Sr2InUO6 (space group P21/c)
functional: r²SCAN+U
maximum local spin magnetic moment μ_spin within a sphere: 0.89 μB
mean spin-splitting energy over the uppermost 1 eV of the occupied bands: 0.000 eV
avg. spin splitting (CBM to CBM + 1 eV): 0.006 eV
energy of the lowest competing magnetic order relative to the lowest altermagnetic order: -0.1 meV per magnetic atom

tetragonal WRh3Ga2 (space group P4/mmm, #123)
functional: DFT (r2SCAN)
DOS at the Fermi level: 0.44 per eV per atom

Mn6Ga2C (space group P4/mmm)
functional: DFT (r2SCAN)
number of 2p electrons per carbon atom in filled states: 3.5
centre of gravity of the occupied C 2p states with respect to the Fermi energy: -5.08 eV

C4H4ClN3 (space group Cmce)
functional: r²SCAN+rVV10 shifted to the HSE06 gap
energy at which direct absorption first reaches 1 per micrometre: 3.52 eV
calculated onset energy in excess of the band gap Eg: 0.13 eV
energy at which direct absorption first reaches 10 per micrometre: 3.94 eV
absorption coefficient at 589 nm from direct transitions: 0.00 per μm
theoretical maximum power conversion efficiency of a 0.5 μm thick solar cell from direct absorption: 1.2 %

orthorhombic CaAl3 (space group Pmmn, #59)
functional: DFT (r2SCAN)
C_abs/V of a small sphere in water (400–700 nm): 9.4 μm²/μm³
C_abs/V of a small sphere in water (700–1350 nm): 3.2 μm²/μm³

rhombohedral Bi2AlCrO6 (space group R3, #146)
functional: r²SCAN+U
magnetic transition temperature from mean-field theory (MFT): 2.5 K
paramagnetic Curie–Weiss temperature: -6.3 K

orthorhombic Y2GaGe (space group Amm2, #38)
functional: DFT (r2SCAN)
remark: metallic, and in good metals electrons carry most of the heat
electronic thermal conductivity LσT at 300 K (Wiedemann–Franz): 19 W/mK
B/G ratio: 1.35
vl: 5.27 km s⁻¹
transverse sound velocity: 3.22 km s⁻¹
mean acoustic wave velocity: 3.56 km s⁻¹
characteristic Debye temperature Θ: 371 K
lower limit of lattice thermal conductivity: 0.80 W/mK

CoRhTe4 (space group P2/m)
functional: r²SCAN+rVV10
remark: metallic, and in good metals electrons carry most of the heat
B/G ratio: 2.38
vl: 3.27 km s⁻¹
transverse sound velocity: 1.70 km s⁻¹
mean acoustic wave velocity: 1.90 km s⁻¹
characteristic Debye temperature Θ: 198 K
lower limit of lattice thermal conductivity: 0.45 W/mK

triclinic C24H28B2CaN16O2 (space group P-1, #2)
functional: r²SCAN+rVV10
hole effective mass at 5° from the a axis: 2.7 m₀
hole effective mass at 21° from the normal to the ac plane: 5.5 m₀
hole eff. mass (7° from ab-plane normal): 19 m₀

3R-AgFeO2
functional: r²SCAN+U
mh (∥ ab): 1.6 m₀
mh* (∥ c): 2.1 m₀

monoclinic KInHfTe3 (space group P21/m, #11)
functional: r²SCAN+rVV10
mean atoms-in-molecules (AIM) basin volume for K: 23.0 Å³
mean atoms-in-molecules (AIM) basin volume for In: 31.1 Å³
mean atoms-in-molecules (AIM) basin volume for Hf: 15.5 Å³
mean atoms-in-molecules (AIM) basin volume for Te: 43.6 Å³

SmOCl (space group P4/nmm)
functional: DFT (r2SCAN)
average electron effective mass: 0.52 m₀